Calculated properties

| Compound | Space group | Case | Functional | Remark | Result |
|---|---|---|---|---|---|
| Ge₂Si₃C₃Sn₂ | R3m, #160 | -2% (0001) biaxial strain | PBEsol | doubtful: the k-mesh, or the interpolation on it, may be too coarse | density of states within about 0.2 eV of the Fermi level 0.111 states/eV per atom |
| Pb4SSe2Te | C2/m | +2% uniaxial strain along [010], other dimensions held | PBEsol | - | mean distance to the nearest neighbour 3.046 Å; shortest distance from Se to its first shell of neighbours 3.062 Å; longest distance from Se to its first shell of neighbours 3.097 Å |
| GeC | - | sheet, +1.6% uniaxial strain along a shortest lattice vector, other dimensions held | PET-MAD-S 1.6 (machine-learned potential) | without LO-TO splitting | highest zone-center phonon 821 cm-1 |
| Rb₃TaNb₂O₉ (rubidium tantalum niobium oxide) | Cm, #8 | - | PBEsol | - | lattice constant a 5.734 Å; lattice constant b 5.724 Å; lattice constant c 12.15 Å; density 6.387 g/cm³; mean distance to the nearest neighbour 2.088 Å; β of the conventional cell 90.12 ° |